Na3CePu3S8 in R-3m
functional: r2SCAN+rVV10
mean atoms-in-molecules (AIM) basin volume for Na: 9.4 Å3
mean atoms-in-molecules (AIM) basin volume for Ce: 18.3 Å3
mean atoms-in-molecules (AIM) basin volume for Pu: 20.4 Å3
mean atoms-in-molecules (AIM) basin volume for S: 32.9 Å3

Rb2AgBrCl6 in I4/mmm
functional: r2SCAN+rVV10
mean atoms-in-molecules (AIM) basin volume for Rb: 31.2 Å3
mean atoms-in-molecules (AIM) basin volume for Ag: 16.0 Å3
mean atoms-in-molecules (AIM) basin volume for Br: 20.9 Å3
mean atoms-in-molecules (AIM) basin volume for Cl: 31.7 Å3

C10H10N4 in P21212
functional: r2SCAN+rVV10
mean atoms-in-molecules (AIM) basin volume for C: 8.8 Å3
mean atoms-in-molecules (AIM) basin volume for H: 5.9 Å3
mean atoms-in-molecules (AIM) basin volume for N: 15.6 Å3

MnPt12Cu3 in P4/mmm
functional: DFT (r2SCAN)
mean atoms-in-molecules (AIM) basin volume for Mn: 9.4 Å3
mean atoms-in-molecules (AIM) basin volume for Pt: 16.2 Å3
mean atoms-in-molecules (AIM) basin volume for Cu: 9.9 Å3

Y5Cu4Ag in P4/mmm
functional: DFT (r2SCAN)
mean atoms-in-molecules (AIM) basin volume for Y: 16.8 Å3
mean atoms-in-molecules (AIM) basin volume for Cu: 25.1 Å3
mean atoms-in-molecules (AIM) basin volume for Ag: 29.0 Å3

Na2Ag2Br5 in Ima2
functional: r2SCAN+rVV10
mean atoms-in-molecules (AIM) basin volume for Na: 10.4 Å3
mean atoms-in-molecules (AIM) basin volume for Ag: 20.6 Å3
mean atoms-in-molecules (AIM) basin volume for Br: 37.9 Å3

K2V8O21 in C2/m
functional: DFT (r2SCAN)
mean atoms-in-molecules (AIM) basin volume for K: 19.5 Å3
mean atoms-in-molecules (AIM) basin volume for V: 6.7 Å3
mean atoms-in-molecules (AIM) basin volume for O: 14.2 Å3

TaFe6P4 in P-6m2
functional: DFT (r2SCAN)
mean atoms-in-molecules (AIM) basin volume for Ta: 13.4 Å3
mean atoms-in-molecules (AIM) basin volume for Fe: 9.8 Å3
mean atoms-in-molecules (AIM) basin volume for P: 14.0 Å3

K2MnNb6Cl18 in R-3
functional: r2SCAN+U
mean atoms-in-molecules (AIM) basin volume for K: 22.5 Å3
mean atoms-in-molecules (AIM) basin volume for Mn: 12.0 Å3
mean atoms-in-molecules (AIM) basin volume for Nb: 13.8 Å3
mean atoms-in-molecules (AIM) basin volume for Cl: 26.9 Å3

PdPt3S4 in P4_2/m
functional: DFT (r2SCAN)
mean atoms-in-molecules (AIM) basin volume for Pd: 16.1 Å3
mean atoms-in-molecules (AIM) basin volume for Pt: 18.9 Å3
mean atoms-in-molecules (AIM) basin volume for S: 16.1 Å3

CaCl2 (calcium chloride) in Pbca
functional: DFT (r2SCAN)
mean atoms-in-molecules (AIM) basin volume for Ca: 13.4 Å3
mean atoms-in-molecules (AIM) basin volume for Cl: 30.9 Å3

Nd2AlGe6 in C2/m
functional: DFT (r2SCAN)
mean atoms-in-molecules (AIM) basin volume for Nd: 20.6 Å3
mean atoms-in-molecules (AIM) basin volume for Al: 8.8 Å3
mean atoms-in-molecules (AIM) basin volume for Ge: 23.5 Å3

Sc4Mn2Zn3C3 in C2/c
functional: DFT (r2SCAN)
mean atoms-in-molecules (AIM) basin volume for Sc: 10.7 Å3
mean atoms-in-molecules (AIM) basin volume for Mn: 11.9 Å3
mean atoms-in-molecules (AIM) basin volume for Zn: 22.2 Å3
mean atoms-in-molecules (AIM) basin volume for C: 14.2 Å3

Ti3Pd4Au in Pmma
functional: DFT (r2SCAN)
mean atoms-in-molecules (AIM) basin volume for Ti: 10.6 Å3
mean atoms-in-molecules (AIM) basin volume for Pd: 18.3 Å3
mean atoms-in-molecules (AIM) basin volume for Au: 18.8 Å3

Ca3Ge2Si2 in C2/m
functional: DFT (r2SCAN)
mean atoms-in-molecules (AIM) basin volume for Ca: 14.8 Å3
mean atoms-in-molecules (AIM) basin volume for Ge: 33.3 Å3
mean atoms-in-molecules (AIM) basin volume for Si: 25.7 Å3

InSbS3 in C2/m
functional: r2SCAN+rVV10
mean atoms-in-molecules (AIM) basin volume for In: 17.1 Å3
mean atoms-in-molecules (AIM) basin volume for Sb: 20.7 Å3
mean atoms-in-molecules (AIM) basin volume for S: 28.0 Å3

Na5Co3F12 in P-62m
functional: r2SCAN+U
mean atoms-in-molecules (AIM) basin volume for Na: 8.0 Å3
mean atoms-in-molecules (AIM) basin volume for Co: 8.6 Å3
mean atoms-in-molecules (AIM) basin volume for F: 14.1 Å3

SrZn2As2 in P-3m1
functional: DFT (r2SCAN)
mean atoms-in-molecules (AIM) basin volume for Sr: 19.1 Å3
mean atoms-in-molecules (AIM) basin volume for Zn: 15.6 Å3
mean atoms-in-molecules (AIM) basin volume for As: 30.8 Å3

K2PtI6 (potassium hexaiodoplatinate(IV)) in P4/mnc
functional: r2SCAN+rVV10
mean atoms-in-molecules (AIM) basin volume for K: 23.2 Å3
mean atoms-in-molecules (AIM) basin volume for Pt: 18.6 Å3
mean atoms-in-molecules (AIM) basin volume for I: 44.6 Å3

C6H17Cl3GeO2P2 in P-1
functional: r2SCAN+rVV10
mean atoms-in-molecules (AIM) basin volume for Ge: 21.3 Å3
mean atoms-in-molecules (AIM) basin volume for H: 6.0 Å3
mean atoms-in-molecules (AIM) basin volume for C: 12.3 Å3
mean atoms-in-molecules (AIM) basin volume for P: 5.0 Å3
mean atoms-in-molecules (AIM) basin volume for O: 18.6 Å3
mean atoms-in-molecules (AIM) basin volume for Cl: 34.1 Å3

Ba3SrTa2O9 in P-3m1
functional: DFT (r2SCAN)
mean atoms-in-molecules (AIM) basin volume for Ba: 23.7 Å3
mean atoms-in-molecules (AIM) basin volume for Sr: 15.0 Å3
mean atoms-in-molecules (AIM) basin volume for Ta: 9.1 Å3
mean atoms-in-molecules (AIM) basin volume for O: 14.3 Å3

Mg2Ir2B in Cmmm
functional: DFT (r2SCAN)
mean atoms-in-molecules (AIM) basin volume for Mg: 5.6 Å3
mean atoms-in-molecules (AIM) basin volume for Ir: 26.1 Å3
mean atoms-in-molecules (AIM) basin volume for B: 8.1 Å3

IrSi4P4 in P1
functional: DFT (r2SCAN)
mean atoms-in-molecules (AIM) basin volume for Ir: 21.1 Å3
mean atoms-in-molecules (AIM) basin volume for Si: 10.0 Å3
mean atoms-in-molecules (AIM) basin volume for P: 22.8 Å3

LaI2 in I4/mmm
functional: r2SCAN+rVV10
mean atoms-in-molecules (AIM) basin volume for La: 25.0 Å3
mean atoms-in-molecules (AIM) basin volume for I: 41.7 Å3